Computed values

We ran ωB97M-V//PBE0-D3(BJ) on the gas-phase reaction Cu(dmap)2 → Cu(CH3N(CH2)CH2CH(CH3)O) + Hdmap (Hdmap: 1-dimethylamino-2-propanol, dmap: 1-dimethylamino-2-propoxide) (remark: this method missed its lab check on main-group barriers; the saddle lies below the separated products) and found that its activation enthalpy ΔH‡ at 298 K, one step is 198.9 kJ mol⁻¹. We ran r2SCAN+rVV10 on AlN(10-10), with one F on each top Al and one H on each top N, after replacing 3.2 N per nm² by 3 F each (lateral cell area of 0.93 nm²) (remark: a rebuilt layer, which a real surface needn't reach) and found that its Bader charge state (average net charge) of newly added F attached to 2 Al is -0.92 e and its mean length of the F-Al bonds formed by added F with Al coordination number 2 is 1.815 Å. We ran r2SCAN+rVV10 on a gain peak (mostly the C-H stretch of CH bonded to two C) in the infrared difference spectrum (after less before, reacting groups only, field normal to the surface, 20 cm-1 line width) of the step aniline → NHPh* + H* (aniline dissociates at a bond to H) on pristine Cu(111) slab (lateral cell size 0.9 nm²) (remark: not checked against measurements; the product may have lower forms) and found that its IR intensity increase ΔI per cell, as one line of the same peak height is 2.1 km/mol. When H_i defect in amorphous In-Ga-Zn oxide, cation ratio In:Ga:Zn = 5:1:6 (162-atom model no. 4, E$_F$ = E$_{CBM}$, chemical potential from ½H$_2$) is calculated with r2SCAN (remark: a learned potential made the glass; the activation energy is too high, to judge by measurements), the combined formation (lowest) and long-range migration energy, E$_f$ + E$_b$, in the +1 charge state is -0.13 eV. When a Zn atom (bonded to 4 O; 3.62 Å from the defect) at an O vacancy holding one H (charge -1; as H on metal; the missing O was bonded to 2 In, 1 Ga and 1 Zn; nearest metals In at 2.1 Å, Zn at 2.1 Å, Ga at 2.1 Å, In at 2.2 Å and Zn at 3.3 Å) in amorphous In-Ga-Zn oxide (In:Ga:Zn = 2:1:3) is calculated with HSE06 on r2SCAN geometries (remark: such values missed their lab check; a learned potential made the glass; metals trap two of the electrons, and in HSE06 such forms are almost never as stable as charge +1; includes a lasting rearrangement of the glass), the ⁶⁷Zn NQCC (C_Q) is -22.6 MHz. We ran scalar-relativistic Hartree-Fock on an isolated Be⁰–Sb⁰ atom pair (lowest state found, classical two-body scattering using the repulsive portion of V(R), COM collision energy) (remark: not checked against measurements) and found that its diffusion cross section at 100 eV is 2.57 Å², its diffusion cross section at 300 eV is 1.38 Å², its diffusion cross section at 1000 eV is 0.606 Å² and its diffusion cross section at 3000 eV is 0.249 Å². We ran a collision-limit estimate on r2SCAN-D4//PBE0-D3(BJ) on the gas-phase reaction NbCl5(OH2) → NbCl5 + H2O (remark: not checked against measurements) and found that its log10(k∞,max/s⁻¹) at 200 °C is 9.6, its log10(k∞,max/s⁻¹) at 300 °C is 10.8 and its log10(k∞,max/s⁻¹) at 400 °C is 11.5. When the reaction MoCl5 → MoCl4* + Cl* at a full inhibitor layer of 1,2,4-triazole (bound by triazole → C2H2N3* + ½ H2; 5.6 per nm²), less one molecule per cell, on clean (100) surface of TiN (1.78 nm² supercell, gas pressure 10 Pa) is calculated with transition-state theory on optB88-vdW//r2SCAN+rVV10 (remark: not checked against measurements; from a constrained structure, not a true saddle; the product can fall back, so it assumes a further step that takes 1 s; with estimated vibrations), the log10(r$_{net}$ / s⁻¹) per site at 250 °C, competing reactions neglected is 4.1, the log10(r$_{net}$ / s⁻¹) per site at 400 °C, competing reactions neglected is 3.9 and the log10(r$_{net}$ / s⁻¹) per site at 550 °C, competing reactions neglected is 1.0.